DFT results

Li2Ti2CO2 (R-3m) / DFT-r2SCAN / formation energy per atom: -2.0 eV atom⁻¹
Rb3AuGe4 (Pmmn) / DFT-HSE06 / magnetic moment per atom: 0.0 μB per atom
Rb2TlI2Br (P-3m1) / DFT-HSE06 / calculated Eg^dir: 4.24 eV
YCd2Sn (P4/mmm) / DFT-r2SCAN / mass density: 7.55 g/cc / decomposition energy (negative if stable): -9 meV atom⁻¹ / atomization energy per atom: 2.84 eV atom⁻¹ / electronic density of states at the Fermi level N(EF): 0.30 per eV per atom